DFT results

Compound; Space group; Functional; Remark; Result
TaNb; Pm-3m; PET-OMAD-S (machine-learned potential); -; "arithmetic mean of the Voigt and Reuss shear moduli 20.14 GPa; E_Hill 57.98 GPa; mixing energy relative to Nb and Ta in the Im-3m structure 2.624 meV/atom"
MgZnCd2O4; Amm2; SevenNet-l3i5 (machine-learned potential); -; "arithmetic mean of the Voigt and Reuss shear moduli 28.60 GPa; E_Hill 78.77 GPa; maximum phonon frequency at Γ (simulation cell) 490.8 cm^-1; excess enthalpy over a mechanical mixture of Amm2 MgZn3O4 and Amm2 MgCd3O4 3.616 meV/atom; Poisson's ratio νH in the Hill approximation 0.377; speed of sound (longitudinal, polycrystalline) 5.184 km s⁻¹"
Zn6P3BrCl2; P31m; PET-OMat-S+D3(BJ) (machine-learned potential); doubtful: the cell is unstable against strain in DFT; "arithmetic mean of the Voigt and Reuss shear moduli 12.67 GPa; E_Hill 34.13 GPa; Poisson's ratio νH in the Hill approximation 0.347"
SrPbO3; Imma; DFT (r2SCAN); -; "arithmetic mean of the Voigt and Reuss shear moduli 47.99 GPa; E_Hill 127.3 GPa; Poisson's ratio νH in the Hill approximation 0.327; speed of sound (longitudinal, polycrystalline) 4.943 km s⁻¹; transverse elastic wave velocity in the polycrystal 2.508 km s⁻¹; Debye temperature from elastic wave velocities 339.9 K"
Co6NiPdSi8; R3; PET-OMat-S (machine-learned potential); -; "arithmetic mean of the Voigt and Reuss shear moduli 93.21 GPa; E_Hill 243.4 GPa; stiffness matrix element C11 337.7 GPa; stiffness matrix element C12 142.6 GPa; stiffness matrix element C13 143.5 GPa; stiffness matrix element C33 342.9 GPa"
HfTi5N6; P2/m; PET-OMat-S (machine-learned potential); -; "arithmetic mean of the Voigt and Reuss shear moduli 150.6 GPa; E_Hill 379.4 GPa; Poisson's ratio νH in the Hill approximation 0.260"
Al3In5Ga2As4Sb6; Pm; PET-MAD-S 1.6 (machine-learned potential); -; "arithmetic mean of the Voigt and Reuss shear moduli 25.94 GPa; E_Hill 66.53 GPa; maximum phonon frequency at Γ (simulation cell) 348.0 cm^-1; excess enthalpy over a mechanical mixture of Cm In4GaAs2Sb3 and Cm Al4GaAs2Sb3 6.701 meV/atom; Poisson's ratio νH in the Hill approximation 0.283; hardness (Vickers, empirical estimate) 3.917 GPa"
ordered CdSe0.2Te0.8; R3m; SevenNet-0 (machine-learned potential); -; "arithmetic mean of the Voigt and Reuss shear moduli 10.10 GPa; E_Hill 27.67 GPa; stiffness matrix element C11 51.09 GPa; stiffness matrix element C12 28.44 GPa; stiffness matrix element C13 26.13 GPa; stiffness matrix element C33 54.45 GPa"